{"formula": "BaMg6Ag4", "sg": "P-6m2", "xc": "HSE06 hybrid DFT", "density of states within about 0.4 eV of the Fermi level [states/eV per atom]": 0.479}
{"formula": "hexagonal ScRuGa", "sg": "P-62m, no. 189", "case": "neutral gallium vacancy (VGa) (next to 6 Ru and 3 Sc), calculated in a cell of 27 atoms", "xc": "DFT (PBEsol)", "density of states within about 0.4 eV of the Fermi level [states/eV per atom]": 0.598}
{"formula": "orthorhombic Ru3GaAl2", "sg": "Cmmm, no. 65", "case": "neutral gallium vacancy (VGa), 24-atom supercell, elemental reference states", "xc": "r2SCAN+SOC", "formation energy [eV]": 3.82}
{"formula": "K2CdGeO4", "sg": "I-4", "case": "(100) surface, 8.8 Å film", "xc": "r2SCAN meta-GGA", "electron affinity [eV]": 3.25}